Simulation summary

We ran r2SCAN+rVV10 on the etch step (*Sb)2(*SbH)GaCl → the surface without it + GaCl(g) (GaCl leaving; once the site has reacted with 1 HCl) on bare GaSb(110) surface (in-plane supercell area: 1.58 nm2) (remark: not checked against measurements) and found that its reaction energy to the separated products is 2.18 eV and its desorption energy (E_des) of the gas-phase product is 1.11 eV.